First-principles data

Ga₅AlPN₂As₃ [#6] was studied in PBEsol, where its average distance d_avg from P to the 4 nearest atoms equals 2.349 Å and its average distance d_avg from N to the 4 nearest atoms equals 2.077 Å.
Within SevenNet-0 (machine-learned potential), SnGe₅ [#12] is found to have a formation energy per atom of 0.02 eV/atom.
The (101) surface of RuNiSi4 [P4/mmm] (12.7 Å film) was studied in r2SCAN (remark: doubtful: the cells may differ in a second way, such as a distortion that only some of them made, so their differences needn't come from the stated change), where its DOS within ~0.2 eV of EF equals 0.279 states/eV per atom.
Within rVV10, CuSe2 [Pnnm] is found to have a DOS within ~0.2 eV of EF of 0.475 states/eV per atom.
The (11-20) face of ordered Cd₀.₅Zn₀.₅Te [#156] (6.8 Å thick film) was studied in WC (remark: doubtful: it includes the strain energy of another functional's geometry), where its specific surface energy equals 0.27 J/m^2.
Within PBEsol, ordered HgS₀.₂Te₀.₈ [#44] is found to have a bulk elastic modulus of 44 GPa.
Within PBEsol, a neutral interstitial N atom in CoPd [#166] (32-site supercell) is found to have a DOS within ~0.4 eV of EF of 1.182 states/eV per atom, a spin polarization near EF of -62.83 %, a net spin magnetic moment per cell of 31.21 μB and a largest local spin magnetic moment μ_spin of 1.887 μB.
Co₃FeNi₂P₄ [#6] was studied in r2SCAN (remark: doubtful: it includes the strain energy of another functional's geometry), where its enthalpy of mixing ΔH_mix from the Pmm2 end members Co₃Ni₃P₄ and Co₃Fe₃P₄ equals -13.09 meV per atom.
The (010) surface of TiVO4 [Pc] (4.6 Å film) was studied in PBE (remark: doubtful: it includes the strain energy of another functional's geometry), where its specific surface energy equals 0.72 J/m^2.
HfZrSi₂O₈ [#119] was studied in LDA, where its cell parameter a equals 6.542 Å and its lattice parameter c equals 5.929 Å.
The (11-20) surface of Ga2AlP2As [P3m1] (9.8 Å film) was studied in PBE, where its specific surface energy equals 0.72 J/m^2.
Experimentally, Na3Sb (P63/mmc) has an ionisation energy of 3.1 eV (film, photoelectric threshold energy, photoemission threshold). The (0001) face of Na3As-type Na₃Sb (4.8 Å thick film) was studied in r2SCAN, where its VBM depth below vacuum equals 2.80 eV.